Simulation summary

r2SCAN+rVV10 gives an M-phase (P21/c) ZrO₂ (001) film with 6 layers of metal ions and vacuum on both sides (2×1, bare, 2 Y for Zr and 1 O vacancy per cell (54 Å²), dopants in the cation layer just beneath the outermost one) (remark: this method missed its lab check; includes a lasting rearrangement of the host; the doped film is only metastable with the dopants in the middle) a segregation energy relative to the middle of the film (negative = favorable) of -0.524 eV per Y.
one-shot HSE06 on r2SCAN+rVV10 orbitals and geometries predicts that a free-standing (001) film of 6 cation layers cut from monoclinic (P21/c) HfO2 (2×1 cell, bare, doped with 1 Y for Hf and 1 interstitial H per 53 Å² cell, dopants in the second cation layer) (remark: the same calculation in r2SCAN+rVV10 missed its lab check; includes a move of the H to the surface) has a segregation energy relative to the middle of the film (negative = favorable) of -1.215 eV per Y.